Formula  Space group  System  Functional  Remark  ²⁹Si Fermi contact term [MHz]  ²⁹Si anisotropic hyperfine parameter b (with A∥ = a + 2b) [MHz]
4H-SiC  P6₃mc, hexagonal  B_Si center, 4H polytype, charge 0, spin 1/2, on the hexagonal site of Si, about Cs symmetry, nucleus: Si with 4 C at 1.86 to 1.89 Å, 1.86 Å from the atom with the most spin, mean of 2 alike  r²SCAN on HSE06 geometries  the isotropic part lacks core polarization  26.2  0.63
Si  -  C_Si–Sb_Si center, charge 0, spin 1/2, about C3v symmetry, nucleus: Si with 4 Si at 2.36 Å, 8.08 Å from the atom with the most spin, mean of 3 alike  PBEsol on HSE06 geometries  the isotropic part lacks core polarization  -21.1  -1.00
beta-Si₃N₄  -  Si_N–Oᵢ center, charge 0, spin 1/2, on the N site with 3 Si at a mean 1.74 Å, about C1 symmetry, nucleus: Si with 1 N at 2.07 Å and 1 Si at 2.27 Å, part of the defect and with the most spin  r²SCAN on HSE06 geometries  this charge is never the stable one; the isotropic part lacks core polarization  -27.6  -86.4
alpha-quartz SiO₂  P3₂21, trigonal  Feᵢ center, charge +1, spin 3/2, about C2 symmetry, nucleus: Si with 4 O at 1.60 to 1.65 Å, 2.94 Å from the atom with the most spin, mean of 2 alike  PBEsol on HSE06 geometries  the isotropic part lacks core polarization  -0.45  -0.55
sinoite (Si₂N₂O)  -  P_Si center, charge -2, spin 1/2, about C1 symmetry, nucleus: Si with 1 O at 1.63 Å and 3 N at 1.72 to 1.76 Å, 3.13 Å from the atom with the most spin  PBEsol on HSE06 geometries  this charge is never the stable one; the isotropic part lacks core polarization  -13.2  -1.48